Computed values

MnAu (space group Pm-3m) by GGA-PBEsol → lattice parameter a 3.138 Å [observed: a = 3.255 Å (β, CsCl type)]
KAlF4 (potassium tetrafluoroaluminate) (space group P4/mbm) by GGA-PBEsol → lattice parameter a 5.060 Å, c 6.196 Å [observed: a = 5.043, c = 6.164 Å (tetragonal, neutron diffraction)]
ZnMg2O3 (space group I4/mmm), under +1.6% of biaxial strain in the (001) plane by GGA-PBEsol → lattice parameter a 3.044 Å, c 12.52 Å
Hg2SeTe (space group P3m1), Au substituting for Hg (next to 3 Se and 1 Te), 1 in 18 by GGA-PBEsol → lattice parameter a 4.447 Å, c 7.344 Å, average of the 4 shortest interatomic distances from the doping site 2.612 Å, relative variation of the volume per atom -1.193 %
Tl3Hf4 (space group P6/mmm) by GGA-PBEsol → lattice parameter a 5.685 Å, c 5.422 Å, theoretical density 14.52 g/cm³, average distance from each atom to its closest neighbor 2.858 Å, average distance between Tl and its 12 nearest neighbours 3.064 Å
AlGa4PAs4 (space group Cm) by GGA-PBEsol → lattice parameter a 6.883 Å, cell length b 3.974 Å, c 16.39 Å
In3GaSb2As2 (space group Pmm2) by GGA-PBEsol → lattice parameter a 4.392 Å, cell length b 8.751 Å, c 6.210 Å, theoretical density 5.619 g/cm³, average distance from each atom to its closest neighbor 2.617 Å, average distance between As and its 4 nearest neighbours 2.627 Å
WO3 (tungsten(VI) oxide) (space group Cmcm), Ta_{W}, under +2.4% of biaxial strain in the (010) plane, 12.5% Ta by GGA-PBE → lattice parameter a 5.645 Å, cell length b 5.421 Å, c 7.718 Å, average of the 6 shortest interatomic distances from the doping site 2.007 Å, relative variation of the volume per atom 0.044 %